First-principles data

At the PBE level, Cs2Zn3GeAs4 [C222] shows a formation enthalpy of -0.36 eV atom⁻¹. At the PBE level, Sc2Nb2Al3 [P6/mmm] (remark: doubtful: it includes the strain energy of another functional's geometry) shows a formation enthalpy of -0.39 eV atom⁻¹. According to PBEsol, SnReS₃Se [P3m1] (remark: doubtful: it includes the strain energy of another functional's geometry) has a formation enthalpy of -0.23 eV atom⁻¹. At the PBE+U level, K₂CoSi₂O₆ [C222₁] shows a formation enthalpy of -2.65 eV atom⁻¹. According to MACE-MPA-0+D3(BJ) (machine-learned potential), PbSrSn₂O₆ [Pmm2] has a formation enthalpy of -2.05 eV atom⁻¹. At the PBEsol level, TaSiC₂ [P3m1] shows a formation enthalpy of 0.04 eV atom⁻¹. At the revPBE+D3(BJ) level, GeBiSbSe₄ [R3m] (remark: doubtful: it includes the strain energy of another functional's geometry) shows a formation enthalpy of -0.10 eV atom⁻¹. At the PBEsol level, Ga2B2AsSb3 [Pm] shows a formation enthalpy of 0.20 eV atom⁻¹. At the PET-OMAD-S (machine-learned potential) level, Ca₅Bi₃ [P6₃/mcm] shows a formation enthalpy of -0.90 eV atom⁻¹. According to SevenNet-l3i5+D3(BJ) (machine-learned potential), PbHgZn₃S₅ [R3m] has a formation enthalpy of -0.60 eV atom⁻¹. At the r²SCAN level, MgGeO₂ [P3m1] (remark: doubtful: it includes the strain energy of another functional's geometry) shows a formation enthalpy of -1.77 eV atom⁻¹. At the PBE+D3 level, CaCu₂SnSe₄ [I4̄] shows a formation enthalpy of -0.59 eV atom⁻¹. Measurements on AgInSe2 (I-42d) find a formation enthalpy of -0.6265 eV/atom. At the MACE-MPA-0 (machine-learned potential) level, AISe [P3m1] shows a formation enthalpy of -0.37 eV atom⁻¹. At the SevenNet-0 (machine-learned potential) level, CaCuOS [Pmmm] shows a formation enthalpy of -1.20 eV atom⁻¹. At the PBE+SOC level, Mo₂NbGe₆ [C222] (remark: doubtful: it includes the strain energy of another functional's geometry) shows a formation enthalpy of -0.18 eV atom⁻¹. According to PBEsol, a sheet of TaSnTe₄ has a formation enthalpy of -0.17 eV atom⁻¹.